First-principles data

formula & symmetry & case & functional & remark & formation energy E$_{f}$ [eV] \\
\hline
NaBiTi$_{2}$O$_{6}$ & P4mm & neutral v$_\text{Ti}$, pure-element reservoirs, 40-atom supercell & PET-OMat-S (machine-learned potential) & - & 11.65 \\
ScAgZrSe$_{4}$ & Imma & neutral v$_\text{Sc}$, pure-element reservoirs, 28-atom supercell & AM05 & doubtful: it includes the strain energy of another functional's geometry & 6.37 \\
Al2CO & P-4m2 & neutral O vacancy, 32-atom cell, from the pure elements & PBEsol+D3 & doubtful: it includes the strain energy of another functional's geometry & 6.20 \\
GdAl2Si2 & P-3m1 & neutral Si-on-Al antisite, 30-atom cell, from the pure elements & PBEsol & - & 0.57 \\